DFT results

Crystal  Space group  Theory  Result
cubic Au3Pb  Pm-3m  r²SCAN  magnetic moment per atom 0.00 μB per atom
zircon-type thulium orthovanadate(1 0 0) surface  -  r²SCAN  surface energy 0.68 J m-2